DFT results

According to r²SCAN+rVV10, chalcopyrite copper aluminum selenide (I-42d) has an equilibrium crystal shape (ECS) elongation of 1.23, an ECS flatness of 1, an area fraction of the dominant facet family in the Wulff shape of 39 %, an area-weighted mean surface energy from the Wulff construction of 0.64 J m⁻², a formation energy ΔE<sub>f</sub> for a 5 nm crystallite of -0.627 eV atom⁻¹ and a Wulff crystal sphericity of 0.924.
At the r²SCAN+rVV10 level, AgMg<sub>3</sub>Se<sub>4</sub> (Pm-3m) shows an equilibrium crystal shape (ECS) elongation of 1, an ECS flatness of 1, an area-weighted mean surface energy from the Wulff construction of 0.528 J m⁻² and a formation energy ΔE<sub>f</sub> for a 5 nm crystallite of -1.020 eV atom⁻¹.
At the DFT (r2SCAN) level, Sc<sub>3</sub>ZrN<sub>4</sub> (Cmmm) shows an equilibrium crystal shape (ECS) elongation of 1.02, an ECS flatness of 1, an area-weighted mean surface energy from the Wulff construction of 1.45 J m⁻², a formation energy ΔE<sub>f</sub> for a 5 nm crystallite of -2.008 eV atom⁻¹ and a Wulff crystal sphericity of 0.81.
At the DFT (r2SCAN) level, Ti3NbIr2 (Cmmm) shows an equilibrium crystal shape (ECS) elongation of 1.03, an ECS flatness of 1.01, an area-weighted mean surface energy from the Wulff construction of 2.45 J m⁻², a formation energy ΔE<sub>f</sub> for a 5 nm crystallite of -0.442 eV atom⁻¹ and a Wulff crystal sphericity of 0.95.
At the DFT (r2SCAN) level, Zr2Se (P63/mmc) shows an equilibrium crystal shape (ECS) elongation of 1, an ECS flatness of 1.09, an area fraction of the dominant facet family in the Wulff shape of 23 %, an area-weighted mean surface energy from the Wulff construction of 1.491 J m⁻², a formation energy ΔE<sub>f</sub> for a 5 nm crystallite of -0.761 eV atom⁻¹ and a Wulff crystal sphericity of 0.96.
At the DFT (r2SCAN) level, LiNb<sub>2</sub>Te<sub>4</sub> (P3m1) shows an equilibrium crystal shape (ECS) elongation of 1 and an area fraction of the dominant facet family in the Wulff shape of 90 %.
At the DFT (r2SCAN) level, Rh7Ge (Fm-3m) shows an equilibrium crystal shape (ECS) elongation of 1, an ECS flatness of 1, an area fraction of the dominant facet family in the Wulff shape of 64 %, an area-weighted mean surface energy from the Wulff construction of 2.07 J m⁻², a formation energy ΔE<sub>f</sub> for a 5 nm crystallite of 0.090 eV atom⁻¹ and a Wulff crystal sphericity of 0.93.
According to r²SCAN+rVV10, Y3CdO (Pm-3m) has an equilibrium crystal shape (ECS) elongation of 1, an ECS flatness of 1, an area fraction of the dominant facet family in the Wulff shape of 38 %, an area-weighted mean surface energy from the Wulff construction of 1.361 J m⁻², a formation energy ΔE<sub>f</sub> for a 5 nm crystallite of -1.261 eV atom⁻¹ and a Wulff crystal sphericity of 0.96.
According to r²SCAN+rVV10, Y<sub>2</sub>GaSi (P2<sub>1</sub>/m) has an equilibrium crystal shape (ECS) elongation of 1.11, an ECS flatness of 1.12, an area-weighted mean surface energy from the Wulff construction of 1.31 J m⁻², a formation energy ΔE<sub>f</sub> for a 5 nm crystallite of -0.624 eV atom⁻¹ and a Wulff crystal sphericity of 0.88.
According to DFT (r2SCAN), A15 V3Ge (Pm-3n) has an equilibrium crystal shape (ECS) elongation of 1, an ECS flatness of 1, an area-weighted mean surface energy from the Wulff construction of 2.26 J m⁻², a formation energy ΔE<sub>f</sub> for a 5 nm crystallite of -0.155 eV atom⁻¹ and a Wulff crystal sphericity of 0.98.
At the r²SCAN+rVV10 level, La<sub>10</sub>Sn<sub>3</sub>Bi<sub>3</sub> (P-62m) shows an equilibrium crystal shape (ECS) elongation of 1, an ECS flatness of 1.135, an area fraction of the dominant facet family in the Wulff shape of 36 %, an area-weighted mean surface energy from the Wulff construction of 0.94 J m⁻², a formation energy ΔE<sub>f</sub> for a 5 nm crystallite of -0.677 eV atom⁻¹ and a Wulff crystal sphericity of 0.95.
According to r²SCAN+rVV10, LuNi (Pnma) has an equilibrium crystal shape (ECS) elongation of 1.04, an ECS flatness of 1.04, an area fraction of the dominant facet family in the Wulff shape of 22 %, an area-weighted mean surface energy from the Wulff construction of 1.687 J m⁻², a formation energy ΔE<sub>f</sub> for a 5 nm crystallite of -0.212 eV atom⁻¹ and a Wulff crystal sphericity of 0.96.
At the r²SCAN+rVV10 level, AgCd<sub>2</sub>AlSe<sub>4</sub> (I-42m) shows an equilibrium crystal shape (ECS) elongation of 1.02, an ECS flatness of 1, an area fraction of the dominant facet family in the Wulff shape of 35 %, an area-weighted mean surface energy from the Wulff construction of 0.52 J m⁻², a formation energy ΔE<sub>f</sub> for a 5 nm crystallite of -0.612 eV atom⁻¹ and a Wulff crystal sphericity of 0.94.
At the DFT (r2SCAN) level, Sc4In2O (I4/mmm) shows an equilibrium crystal shape (ECS) elongation of 1, an ECS flatness of 1.53, an area fraction of the dominant facet family in the Wulff shape of 37 %, an area-weighted mean surface energy from the Wulff construction of 1.12 J m⁻², a formation energy ΔE<sub>f</sub> for a 5 nm crystallite of -1.066 eV atom⁻¹ and a Wulff crystal sphericity of 0.90.
According to DFT (r2SCAN), Ca2Cu7Al3 (P2/m) has an equilibrium crystal shape (ECS) elongation of 1.18, an ECS flatness of 1.02, an area fraction of the dominant facet family in the Wulff shape of 13 %, an area-weighted mean surface energy from the Wulff construction of 1.324 J m⁻², a formation energy ΔE<sub>f</sub> for a 5 nm crystallite of -0.095 eV atom⁻¹ and a Wulff crystal sphericity of 0.96.
According to r²SCAN+rVV10, CdZn3S4 (P-43m) has an equilibrium crystal shape (ECS) elongation of 1, an ECS flatness of 1, an area fraction of the dominant facet family in the Wulff shape of 98 %, an area-weighted mean surface energy from the Wulff construction of 0.65 J m⁻², a formation energy ΔE<sub>f</sub> for a 5 nm crystallite of -0.799 eV atom⁻¹ and a Wulff crystal sphericity of 0.911.
At the DFT (r2SCAN) level, Y2TcAl3 (P63/mmc) shows an equilibrium crystal shape (ECS) elongation of 1.29, an ECS flatness of 1, an area fraction of the dominant facet family in the Wulff shape of 32 %, an area-weighted mean surface energy from the Wulff construction of 1.54 J m⁻², a formation energy ΔE<sub>f</sub> for a 5 nm crystallite of -0.324 eV atom⁻¹ and a Wulff crystal sphericity of 0.96.
At the r²SCAN+rVV10 level, ZrTe<sub>5</sub> (zirconium pentatelluride) (Cmcm) shows an equilibrium crystal shape (ECS) elongation of 1.51, an ECS flatness of 2.71, an area fraction of the dominant facet family in the Wulff shape of 47 %, an area-weighted mean surface energy from the Wulff construction of 0.28 J m⁻², a formation energy ΔE<sub>f</sub> for a 5 nm crystallite of -0.478 eV atom⁻¹ and a Wulff crystal sphericity of 0.74.
At the DFT (r2SCAN) level, Hf<sub>3</sub>TaN<sub>4</sub> (Pm-3m) shows an equilibrium crystal shape (ECS) elongation of 1, an ECS flatness of 1, an area fraction of the dominant facet family in the Wulff shape of 71 %, an area-weighted mean surface energy from the Wulff construction of 1.755 J m⁻², a formation energy ΔE<sub>f</sub> for a 5 nm crystallite of -1.481 eV atom⁻¹ and a Wulff crystal sphericity of 0.89.
At the DFT (r2SCAN) level, CrB-type HfAl (Cmcm) shows an equilibrium crystal shape (ECS) elongation of 1.02, an ECS flatness of 1.029, an area fraction of the dominant facet family in the Wulff shape of 40 %, an area-weighted mean surface energy from the Wulff construction of 1.93 J m⁻², a formation energy ΔE<sub>f</sub> for a 5 nm crystallite of -0.168 eV atom⁻¹ and a Wulff crystal sphericity of 0.95.
According to DFT (r2SCAN), ScFe4P2 (P42/mnm) has an equilibrium crystal shape (ECS) elongation of 1, an ECS flatness of 1.04, an area-weighted mean surface energy from the Wulff construction of 1.67 J m⁻², a formation energy ΔE<sub>f</sub> for a 5 nm crystallite of -0.440 eV atom⁻¹ and a Wulff crystal sphericity of 0.93.
At the r²SCAN+rVV10 level, NaSbTe2 (R-3m) shows an equilibrium crystal shape (ECS) elongation of 1.01, an ECS flatness of 1, an area fraction of the dominant facet family in the Wulff shape of 49 %, an area-weighted mean surface energy from the Wulff construction of 0.34 J m⁻², a formation energy ΔE<sub>f</sub> for a 5 nm crystallite of -0.445 eV atom⁻¹ and a Wulff crystal sphericity of 0.92.
At the DFT (r2SCAN) level, Ni<sub>5</sub>O<sub>6</sub> (C2/m) shows an equilibrium crystal shape (ECS) elongation of 1.01, an ECS flatness of 1.13, an area fraction of the dominant facet family in the Wulff shape of 52.2 %, an area-weighted mean surface energy from the Wulff construction of 1.05 J m⁻² and a formation energy ΔE<sub>f</sub> for a 5 nm crystallite of -1.015 eV atom⁻¹.
According to r²SCAN+rVV10, La<sub>5</sub>Te<sub>4</sub>I (R-3m) has an equilibrium crystal shape (ECS) elongation of 1, an ECS flatness of 1.268, an area fraction of the dominant facet family in the Wulff shape of 62 %, an area-weighted mean surface energy from the Wulff construction of 0.60 J m⁻², a formation energy ΔE<sub>f</sub> for a 5 nm crystallite of -1.528 eV atom⁻¹ and a Wulff crystal sphericity of 0.86.
According to DFT (r2SCAN), Sc<sub>3</sub>Rh<sub>4</sub>Si<sub>4</sub> (Immm) has an equilibrium crystal shape (ECS) elongation of 1.1, an ECS flatness of 1.01, an area fraction of the dominant facet family in the Wulff shape of 48 %, an area-weighted mean surface energy from the Wulff construction of 1.766 J m⁻², a formation energy ΔE<sub>f</sub> for a 5 nm crystallite of -0.868 eV atom⁻¹ and a Wulff crystal sphericity of 0.94.
At the DFT (r2SCAN) level, BiNi2InO6 (R3) shows an equilibrium crystal shape (ECS) elongation of 1, an ECS flatness of 1.028, an area fraction of the dominant facet family in the Wulff shape of 43 %, an area-weighted mean surface energy from the Wulff construction of 1.08 J m⁻², a formation energy ΔE<sub>f</sub> for a 5 nm crystallite of -1.170 eV atom⁻¹ and a Wulff crystal sphericity of 0.92.
According to r²SCAN+rVV10, Tm<sub>6</sub>Cu<sub>2</sub>Al (Immm) has an equilibrium crystal shape (ECS) elongation of 1.02, an ECS flatness of 1.01, an area fraction of the dominant facet family in the Wulff shape of 17 %, an area-weighted mean surface energy from the Wulff construction of 1.45 J m⁻², a formation energy ΔE<sub>f</sub> for a 5 nm crystallite of 0.008 eV atom⁻¹ and a Wulff crystal sphericity of 0.98.
According to DFT (r2SCAN), Hf<sub>2</sub>CH<sub>2</sub> (P-3m1) has an equilibrium crystal shape (ECS) elongation of 1, an ECS flatness of 1.61, an area fraction of the dominant facet family in the Wulff shape of 65 %, an area-weighted mean surface energy from the Wulff construction of 1.65 J m⁻², a formation energy ΔE<sub>f</sub> for a 5 nm crystallite of -0.738 eV atom⁻¹ and a Wulff crystal sphericity of 0.81.
At the DFT (r2SCAN) level, Hf<sub>2</sub>ZrGaN (Cmcm) shows an equilibrium crystal shape (ECS) elongation of 1.06, an ECS flatness of 1.011, an area fraction of the dominant facet family in the Wulff shape of 38 %, an area-weighted mean surface energy from the Wulff construction of 2.05 J m⁻², a formation energy ΔE<sub>f</sub> for a 5 nm crystallite of -0.874 eV atom⁻¹ and a Wulff crystal sphericity of 0.94.
According to r²SCAN+rVV10, Sc<sub>2</sub>PtSn (P2<sub>1</sub>/m) has an equilibrium crystal shape (ECS) elongation of 1.13, an ECS flatness of 1.053, an area fraction of the dominant facet family in the Wulff shape of 27 %, an area-weighted mean surface energy from the Wulff construction of 1.35 J m⁻², a formation energy ΔE<sub>f</sub> for a 5 nm crystallite of -0.822 eV atom⁻¹ and a Wulff crystal sphericity of 0.91.
At the r²SCAN+rVV10 level, Ni2B (I4/mcm) shows an equilibrium crystal shape (ECS) elongation of 1, an ECS flatness of 1.02, an area-weighted mean surface energy from the Wulff construction of 2.84 J m⁻², a formation energy ΔE<sub>f</sub> for a 5 nm crystallite of -0.113 eV atom⁻¹, a Wulff crystal sphericity of 0.97 and a relative area of the {001} form in the equilibrium morphology of 3.5 %.
At the DFT (r2SCAN) level, ScHf4N5 (I4/m) shows an equilibrium crystal shape (ECS) elongation of 1, an ECS flatness of 1, an area-weighted mean surface energy from the Wulff construction of 1.671 J m⁻², a formation energy ΔE<sub>f</sub> for a 5 nm crystallite of -1.806 eV atom⁻¹ and a Wulff crystal sphericity of 0.81.